Computed values

1. MgZnAl4O8 (space group Amm2): SevenNet-0+D3(BJ) (machine-learned potential) cell volume per atom 8.7 Å³ per atom
2. Ni4AgAl5 (space group P4/mmm): DFT-PBEsol cell volume per atom 12.6 Å³ per atom
3. Fr2Ni3Te4 (space group Fmmm): DFT-PBEsol cell volume per atom 31.1 Å³ per atom
4. LaTiNi2Ge2 (space group P-3m1): DFT-r2SCAN cell volume per atom 17.3 Å³ per atom
5. PtAgO2 (space group C2/m): MACE-MPA-0 (machine-learned potential) cell volume per atom 13.7 Å³ per atom
6. scandium thiophosphate (space group P-1): rVV10 cell volume per atom 22.2 Å³ per atom
7. Pt3Si (space group I4/mcm): HSE12s cell volume per atom 14.5 Å³ per atom
8. Cu2BiSbS2F4 (space group Amm2): DFT-HSE06 cell volume per atom 18.0 Å³ per atom
9. Al2Se5 (space group Cc): HSE06+D3 cell volume per atom 25.9 Å³ per atom
10. PbSiCSn (space group C2): DFT-r2SCAN cell volume per atom 21.1 Å³ per atom
11. Ta2W3Al6 (space group Amm2): PET-OMAD-S (machine-learned potential) cell volume per atom 15.5 Å³ per atom
12. BaNiCu2 (space group R-3m): PET-OMat-S (machine-learned potential) cell volume per atom 21.1 Å³ per atom
13. VAlF5 (space group Immm): DFT-r2SCAN cell volume per atom 11.9 Å³ per atom
14. Co8Sn (space group I4/mmm): DFT-PBEsol cell volume per atom 11.3 Å³ per atom
15. aluminum diboride (space group P6/mmm): DFT-PBEsol cell volume per atom 8.5 Å³ per atom
16. Zr4FeCo3 (space group I4/mmm): MACE-MPA-0 (machine-learned potential) cell volume per atom 16.2 Å³ per atom